Computed values

La4O4TeS (Cmmm)
functional: GGA-PBEsol
formation energy: -3.1 eV atom⁻¹

Sc2HfB6 (P6/mmm)
functional: GGA-PBEsol
formation energy: -1.0 eV atom⁻¹

GaInS2Te (Cc)
functional: r2SCAN+D3(BJ)
remark: doubtful: it includes the strain energy of another functional's geometry
formation energy: -0.7 eV atom⁻¹

GaIn3TeS3 (Pm)
functional: DFT-LDA
remark: doubtful: it relaxed to a cell whose proportions differ from the given one's by over 8%
formation energy: -0.5 eV atom⁻¹

NaGeAs (R3m)
functional: GGA-PBEsol
formation energy: -0.3 eV atom⁻¹

Sc2ZnSSe3 (P1)
functional: PET-OMat-S (machine-learned potential)
formation energy: -1.2 eV atom⁻¹

AsP3O4F4 (P1)
functional: HSE06+D3(BJ)
remark: doubtful: it relaxed to a cell whose proportions differ from the given one's by over 8%
formation energy: -1.9 eV atom⁻¹

half-Heusler ZrIrAs (F-43m)
functional: RPA@r2SCAN
formation energy: -1.0 eV atom⁻¹

ullmannite-type BiIrSe
functional: HSE
remark: doubtful: it includes the strain energy of another functional's geometry
formation energy: -0.4 eV atom⁻¹

LiNa2P (P63/mmc)
functional: WC
remark: doubtful: it includes the strain energy of another functional's geometry
formation energy: -0.5 eV atom⁻¹

Na2KBP2 (I4/mmm)
functional: PET-OMat-S (machine-learned potential)
formation energy: -0.4 eV atom⁻¹

ReRb2CsO4 (I-4)
functional: r²SCAN
formation energy: -1.8 eV atom⁻¹